GeGa₂O₄ (space group Ama2), ε_biax = +2% in the (010) plane, all other strains zero
functional: DFT-PBEsol
remark: without LO-TO splitting
top optical phonon: 828 cm-1

Al₂PtBa (space group R3m)
functional: DFT-PBEsol
density of states within about 0.2 eV of the Fermi level: 0.711 states/eV per atom
mean Fermi velocity: 3.635 10⁵ m/s
shear modulus (Hill average): 28.64 GPa
Young's modulus (Hill average): 74.50 GPa
elastic constant C11: 147.2 GPa
elastic constant C12: 52.90 GPa